First-principles data

LAK on r2SCAN geometries predicts that an In atom (bonded to 5 O; to 6 O without the defect; 2.36 Å from the defect) at an O vacancy (charge 0; the missing O was bonded to 2 In and 1 Ga; nearest metals Ga at 1.6 Å, In at 1.8 Å, In at 2.4 Å, Ga at 3.3 Å and Zn at 3.4 Å) in a-InGaZnO4 model prepared by cooling at 3 K/ps (remark: such values missed their lab check, which had only other elements; a learned potential made the glass) has a C_Q (e²qQ/h) of ¹¹⁵In of -334 MHz.